{"formula": "gas-phase protolysis TaH3Cp2 + PH3 → TaH2(PH2)Cp2 + H2", "xc": "ωB97X-D3(BJ)", "length of the newly formed Ta–P bond in the first product [angstrom]": 2.56, "first-product Mayer bond order for the newly created Ta–P bond": 1.05, "Hirshfeld partial charge on the Ta atom of the first product [e]": 0.29, "length of the hydrogen–hydrogen bond formed in the second reaction product [angstrom]": 0.76, "Mayer BO (new H-H bond, product 2)": 1.00}